Computed values

formula; case; functional; remark; surface stress along the cell's 6.08 Å edge (positive if tensile) [N/m]; surface stress perpendicular to the cell's 6.08 Å edge (positive if tensile) [N/m]; magnitude of the shear surface stress along the cell's 6.08 Å edge [N/m]
a free-standing (-201) film of 6 cation layers cut from β (C2/m) Ga2O3; indexed on a 12.2 × 3.0 × 5.8 Å cell, 2×1 cell, with 1 H2O taken up on each face per 45 Å² cell; r2SCAN+rVV10; not checked against measurements; -0.92; -0.63; 0.05